First-principles data

At the ωB97M-V//ωB97X-D3(BJ) level, the gas-phase dissociative ionization e⁻ + SiMe2(NEt2) → SiMe(NEt2)⁺ + CH3 + 2 e⁻ (remark: not checked against measurements) shows a thermodynamic threshold (T = 0 K) of 9.38 eV.
According to CCSD(T)//ωB97X-D3(BJ), the process e⁻ + C2HF → CF⁻ + CH (DEA, gas phase) (parent molecule: fluoroacetylene) (remark: not checked against measurements) has a thermodynamic threshold (T = 0 K) of 7.01 eV.
At the CCSD(T)//ωB97X-D3(BJ) level, H atom elimination from CHF3 upon gas-phase electron capture to leave the CF3⁻ anion (remark: not checked against measurements) shows a thermodynamic threshold (T = 0 K) of 2.77 eV.
According to ωB97M-V//ωB97X-D3(BJ), the gas-phase ion-pair formation e⁻ + TaF5(CO) → TaF5⁻ + CO⁺ + e⁻ (remark: not checked against measurements) has a thermodynamic threshold (T = 0 K) of 13.40 eV.
At the ωB97M-V//ωB97X-D3(BJ) level, electron-impact ion-pair formation from gas-phase GaH(NH3) giving Ga(NH3)⁺ and H⁻ (remark: not checked against measurements) shows a thermodynamic threshold (T = 0 K) of 7.01 eV.
According to B2GP-PLYP-D3(BJ)//ωB97X-D3(BJ), the gas-phase dissociative ionization e⁻ + AlMe(nPr) → AlMe⁺ + nPr + 2 e⁻ (remark: not checked against measurements) has a thermodynamic threshold (T = 0 K) of 9.31 eV.
At the PBE0-D3(BJ)//ωB97X-D3(BJ) level, the gas-phase dissociative electron attachment e⁻ + Ru(allyl)Cl(CO)3 → Ru(allyl)(CO)3⁻ + Cl (remark: not checked against measurements) shows a thermodynamic threshold (T = 0 K) of 1.39 eV.
According to ωB97M-V//ωB97X-D3(BJ), the gas-phase dissociative ionization e⁻ + MoCl4(PMe3)2 → MoCl4(PMe3) + PMe3⁺ + 2 e⁻ (remark: not checked against measurements) has a thermodynamic threshold (T = 0 K) of 9.13 eV.
According to B2GP-PLYP-D3(BJ)//ωB97X-D3(BJ), the gas-phase dissociative ionization e⁻ + ZnEt(NH2) → Zn(NH2) + C2H5⁺ + 2 e⁻ (remark: not checked against measurements) has a thermodynamic threshold (T = 0 K) of 11.01 eV.
According to PBE0-D3(BJ)//ωB97X-D3(BJ), the process e⁻ + FSO3H → SO2F⁻ + OH (DEA, gas phase) (parent molecule: fluorosulfonic acid) (remark: not checked against measurements) has a thermodynamic threshold (T = 0 K) of 0.11 eV.
At the r2SCAN-D4//ωB97X-D3(BJ) level, electron-impact cracking of SiH(OSiH3) gas to SiH⁺ + SiH3O + 2e⁻ (remark: not checked against measurements) shows a thermodynamic threshold (T = 0 K) of 13.24 eV.
At the r2SCAN-D4//ωB97X-D3(BJ) level, the gas-phase dissociative electron attachment e⁻ + SiCl(NCO) → SiCl + NCO⁻ (remark: not checked against measurements) shows a thermodynamic threshold (T = 0 K) of 1.27 eV.
According to CCSD(T)//ωB97X-D3(BJ), the gas-phase dissociative electron attachment e⁻ + ScEtCl2 → ScEtCl⁻ + Cl (remark: not checked against measurements; spin-contaminated) has a thermodynamic threshold (T = 0 K) of 4.39 eV.
At the r2SCAN-D4//ωB97X-D3(BJ) level, the gas-phase dissociative electron attachment e⁻ + TaMe2 → TaMe + CH3⁻ (remark: not checked against measurements) shows a thermodynamic threshold (T = 0 K) of 3.36 eV.
According to B2GP-PLYP-D3(BJ)//ωB97X-D3(BJ), the gas-phase dissociative ionization e⁻ + TiF4(thf) → TiF4⁺ + THF + 2 e⁻ (thf: tetrahydrofuran) (remark: not checked against measurements) has a thermodynamic threshold (T = 0 K) of 15.19 eV.
At the B2GP-PLYP-D3(BJ)//ωB97X-D3(BJ) level, electron-impact ion-pair formation from gas-phase CuI2 giving CuI⁺ and I⁻ (remark: not checked against measurements; the double hybrid and the other functionals disagree) shows a thermodynamic threshold (T = 0 K) of 6.57 eV.
According to PBE0-D3(BJ)//ωB97X-D3(BJ), the gas-phase dissociative ionization e⁻ + AlCl2(OEt) → AlCl2 + OEt⁺ (rearranged) + 2 e⁻ (remark: not checked against measurements) has a thermodynamic threshold (T = 0 K) of 10.92 eV.
At the ωB97M-V//ωB97X-D3(BJ) level, dissociative electron ionisation of an isolated NH2Cl molecule into NH2⁺, atomic chlorine and 2 outgoing electrons (remark: not checked against measurements) shows a thermodynamic threshold (T = 0 K) of 13.72 eV.
At the r2SCAN-D4//ωB97X-D3(BJ) level, the gas-phase dissociative ionization e⁻ + SeH(tBu) → SeH + tBu⁺ + 2 e⁻ (remark: not checked against measurements) shows a thermodynamic threshold (T = 0 K) of 9.07 eV.
At the r2SCAN-D4//ωB97X-D3(BJ) level, electron-impact cracking of La(SH)2 gas to La(SH)⁺ + SH + 2e⁻ (remark: not checked against measurements) shows a thermodynamic threshold (T = 0 K) of 9.39 eV.
At the ωB97M-V//ωB97X-D3(BJ) level, the gas-phase dissociative electron attachment e⁻ + AlCpCl → AlCp + Cl⁻ (remark: not checked against measurements) shows a thermodynamic threshold (T = 0 K) of -0.93 eV.
At the B2GP-PLYP-D3(BJ)//ωB97X-D3(BJ) level, the gas-phase dissociative electron attachment e⁻ + TiCl2(NMe2) → TiCl2 + NMe2⁻ (remark: not checked against measurements) shows a thermodynamic threshold (T = 0 K) of 3.07 eV.
At the B2GP-PLYP-D3(BJ)//ωB97X-D3(BJ) level, electron-impact cracking of Ni(CO)2(OH2) gas to Ni(CO)2⁺ + H2O + 2e⁻ (remark: not checked against measurements; the double hybrid and the other functionals disagree) shows a thermodynamic threshold (T = 0 K) of 9.78 eV.
According to B2GP-PLYP-D3(BJ)//ωB97X-D3(BJ), the gas-phase dissociative electron attachment e⁻ + MoF5(NCO) → MoF4(NCO) + F⁻ (remark: not checked against measurements) has a thermodynamic threshold (T = 0 K) of 0.33 eV.
At the CCSD(T)//ωB97X-D3(BJ) level, the gas-phase dissociative electron attachment e⁻ + Ga(MeCp) → Ga⁻ + MeCp (remark: not checked against measurements; an atom's spin-orbit lowering may be too small) shows a thermodynamic threshold (T = 0 K) of 3.33 eV.
According to B2GP-PLYP-D3(BJ)//ωB97X-D3(BJ), the gas-phase dissociative electron attachment e⁻ + WOF → WO + F⁻ (remark: not checked against measurements; a ground state's spin is unsure) has a thermodynamic threshold (T = 0 K) of 2.44 eV.
At the CCSD(T)//ωB97X-D3(BJ) level, the dissociative (e,2e) reaction of gas-phase ICN leading to neutral CI and the N⁺ ion (parent molecule: cyanogen iodide) shows a thermodynamic threshold (T = 0 K) of 22.66 eV.
According to PBE0-D3(BJ)//ωB97X-D3(BJ), the gas-phase dissociative electron attachment e⁻ + ZrCl3(OtBu) → ZrCl2(OtBu) + Cl⁻ (remark: not checked against measurements) has a thermodynamic threshold (T = 0 K) of 1.47 eV.
According to PBE0-D3(BJ)//ωB97X-D3(BJ), the gas-phase dissociative electron attachment e⁻ + Se(OMe)2 → Se(OMe)⁻ + OCH3 (remark: not checked against measurements) has a thermodynamic threshold (T = 0 K) of 0.51 eV.
According to CCSD(T)//ωB97X-D3(BJ), the gas-phase dissociative ionization e⁻ + YMe3 → YMe2⁺ + CH3 + 2 e⁻ (remark: not checked against measurements) has a thermodynamic threshold (T = 0 K) of 8.60 eV.
At the CCSD(T)//ωB97X-D3(BJ) level, the gas-phase dissociative ionization e⁻ + Ir(CO)(CNMe) → Ir(CO)⁺ + CNMe + 2 e⁻ (CNMe: methyl isocyanide) (remark: not checked against measurements) shows a thermodynamic threshold (T = 0 K) of 10.96 eV.
At the PBE0-D3(BJ)//ωB97X-D3(BJ) level, the gas-phase ion-pair formation e⁻ + HfCp(OMe)3 → Hf(OMe)3⁺ + Cp⁻ + e⁻ (remark: not checked against measurements) shows a thermodynamic threshold (T = 0 K) of 8.29 eV.